{"formula": "Ta2PdSe6", "sg": "C2/m", "case": "Hf substituting for Ta, 1 in 6", "xc": "HSE06+D3(BJ)", "remark": "doubtful: it includes the strain energy of another functional's geometry", "substitutional energy [eV]": -1.06}
{"formula": "tetragonal K2HgSiTe4", "sg": "No. 121", "case": "Au_Hg, 1 out of 4", "xc": "r2SCAN", "substitutional energy [eV]": 1.02}
{"formula": "Cu2ZnSiS4", "sg": "Pc", "case": "Cd substituting for Cu (site 2 of 2), 1 in 8", "xc": "r2SCAN", "substitutional energy [eV]": 1.82}
{"formula": "orthorhombic Cd3S2Te", "sg": "No. 43", "case": "Se_S (site 3 of 3), 1 out of 8", "xc": "PET-MAD-S 1.6 (machine-learned potential)", "substitutional energy [eV]": 0.10}
{"formula": "tetragonal YIr4B4", "sg": "No. 86", "case": "O_B, 1 out of 16", "xc": "HSE06", "remark": "doubtful: it includes the strain energy of another functional's geometry", "substitutional energy [eV]": -0.07}
{"formula": "tetragonal CaScGa", "sg": "No. 129", "case": "Ge_Ga, 1 out of 8", "xc": "PET-OMat-S (machine-learned potential)", "substitutional energy [eV]": -0.77}
{"formula": "tetragonal Al2WO6", "sg": "No. 136", "case": "Ta_W, 1 out of 4", "xc": "WC", "remark": "doubtful: it includes the strain energy of another functional's geometry", "substitutional energy [eV]": -0.56}
{"formula": "L12 AuCu3", "sg": "Pm-3m", "case": "Al substituting for Cu, 1 in 24", "xc": "PBEsol", "substitutional energy [eV]": -0.88}
{"formula": "tetragonal TiNb8", "sg": "No. 139", "case": "Mo_Nb (next to 6 Nb and 2 Ti), 1 out of 24", "xc": "HSE06", "substitutional energy [eV]": -0.33}
{"formula": "tetragonal V5S4", "sg": "No. 87", "case": "Na_V (7-fold site), 1 out of 15", "xc": "HSE06", "remark": "doubtful: it includes the strain energy of another functional's geometry", "substitutional energy [eV]": 1.91}
{"formula": "tetragonal Ca2Ru3CoB4", "sg": "No. 115", "case": "N_B (next to 4 Ru), 1 out of 16", "xc": "HSE06", "substitutional energy [eV]": 0.94}
{"formula": "tetragonal SrCu4As2", "sg": "No. 136", "case": "Ag_Cu, 1 out of 16", "xc": "r2SCAN", "substitutional energy [eV]": 0.13}
{"formula": "hexagonal Ti3Nb2Ge3", "sg": "No. 193", "case": "Ta_Ti, 1 out of 12", "xc": "OFR2", "remark": "doubtful: it includes the strain energy of another functional's geometry", "substitutional energy [eV]": 0.77}
{"formula": "CuMoO4-III", "sg": "P-1", "case": "Mg substituting for Cu, 1 in 4", "xc": "HSE06", "remark": "not the ground state; doubtful: it includes the strain energy of another functional's geometry", "substitutional energy [eV]": -4.50}
{"formula": "hexagonal Nb4GaC2P", "sg": "No. 187", "case": "Sn_Ga, 1 out of 4", "xc": "HSE06", "remark": "doubtful: it includes the strain energy of another functional's geometry", "substitutional energy [eV]": 0.45}
{"formula": "orthorhombic TiHfCN", "sg": "No. 25", "case": "Bi_Ti (next to 2 C and 4 N), 1 out of 8", "xc": "HSE06", "substitutional energy [eV]": 7.46}
{"formula": "hexagonal Zr2TiC", "sg": "No. 187", "case": "N_C, 1 out of 8", "xc": "PBEsol", "substitutional energy [eV]": -2.11}
{"formula": "tetragonal Y3Ru2Au", "sg": "No. 123", "case": "Li_Au, 1 out of 4", "xc": "SOGGA", "remark": "doubtful: it includes the strain energy of another functional's geometry", "substitutional energy [eV]": 1.37}
{"formula": "Ca4NAsTe", "sg": "Cmcm", "case": "P substituting for As, 1 in 4", "xc": "r²SCAN+D4", "substitutional energy [eV]": 0.30}
{"formula": "monoclinic HfSn3S8", "sg": "No. 6", "case": "Sb_Sn (site 2 of 3), 1 out of 6", "xc": "MACE-MPA-0+D3(BJ) (machine-learned potential)", "substitutional energy [eV]": 0.72}
{"formula": "In2Ga3AlAs6", "sg": "Pmm2", "case": "Se substituting for As (site 4 of 4), 1 in 12", "xc": "HSE06", "remark": "doubtful: it includes the strain energy of another functional's geometry", "substitutional energy [eV]": 0.43}
{"formula": "monoclinic Nb6C5", "case": "Hf_Nb (site 1 of 2), 1 out of 18", "xc": "r2SCAN", "substitutional energy [eV]": -0.84}
{"formula": "cubic Nb3Sn", "case": "Zn_Sn, 1 out of 8", "xc": "r2SCAN", "substitutional energy [eV]": 1.16}
{"formula": "rhombohedral LaAlO3", "sg": "No. 167", "case": "Ta_Al, 1 out of 8", "xc": "PET-OMat-S (machine-learned potential)", "substitutional energy [eV]": 3.09}